Simulation summary

compound  space group  system  theory  remark  solute–vacancy binding enthalpy at 0 K (positive when the pair is bound) [eV]
TaN  P-62m, No. 189  iridium diffusing by the vacancy mechanism, on Ta's site, paired with a vacancy of Ta  r2SCAN meta-GGA  not checked against measurements; may not be converged with the cell's size  0.07
Pd2Si  P-62m  In migration by the vacancy mechanism, on Pd's site, paired with a vacancy of Pd  PBEsol on r²SCAN geometries  not checked against measurements; the host rearranges differently round the pair and the lone vacancy  0.17
Ti2CN  I4_1/amd, No. 141  vacancy-mediated zinc diffusion on the titanium sublattice, an ordered alloy  r2SCAN meta-GGA  not checked against measurements  -0.06
Ni2Al3  P-3m1  Ge migration by the vacancy mechanism, starting from Ge on Ni's site and a vacancy of Ni, whose lowest pair has Ge moved to Al's site  RPBE on r²SCAN geometries  not checked against measurements; the host rearranges differently round the pair and the lone vacancy  0.28
RuSi  Pm-3m, No. 221  antimony diffusing by the vacancy mechanism, starting from Sb on Ru's site and a vacancy of Ru, whose lowest pair has Sb moved to Si's site  RPBE on r²SCAN geometries  not checked against measurements; may not be converged with the cell's size; the host rearranges differently round the pair and the lone vacancy  0.62
IrAl  Pm-3m, No. 221  osmium diffusing by the vacancy mechanism, starting from Os on Al's site and a vacancy of Al, whose lowest pair has Os moved to Ir's site  r2SCAN meta-GGA  not checked against measurements; the ideal crystal is unstable in this method; the host rearranges differently round the pair and the lone vacancy  0.55
TaSi2  P6_222, No. 180  palladium diffusing by the vacancy mechanism, on Si's site, paired with a vacancy of Si  r2SCAN meta-GGA  not checked against measurements  0.00
NbAl3  I4/mmm, No. 139  lanthanum diffusing by the vacancy mechanism, on Al's site, paired with a vacancy of Al  RPBE on r²SCAN geometries  not checked against measurements  1.13